{"compound": "wurtzite AlN", "space_group": "P63mc", "system": "Sc on Al's site next to a vacancy of N, charge 0, spin 1/2, about Cs symmetry, nucleus: Al with 4 N at 1.87 to 1.90 Å, 5.35 Å from the atom with the most spin, mean of 2 alike", "method": "PBEsol on HSE06 geometries", "remark": "the isotropic part lacks core polarization", "isotropic ²⁷Al hyperfine coupling a [MHz]": 25.8, "axial ²⁷Al hyperfine coupling b (A∥ = a + 2b) [MHz]": 1.64}
{"compound": "alpha-Al2O3", "system": "complex of a Ge-for-Al substitution and a Mg-for-Al substitution, charge -1, spin 1/2, about C3 symmetry, nucleus: Al with 6 O at 1.85 to 2.00 Å, 3.53 Å from the atom with the most spin, mean of 3 alike", "method": "HSE06", "remark": "this charge is never the stable one; the isotropic part lacks core polarization", "isotropic ²⁷Al hyperfine coupling a [MHz]": 3.17, "axial ²⁷Al hyperfine coupling b (A∥ = a + 2b) [MHz]": 0.70}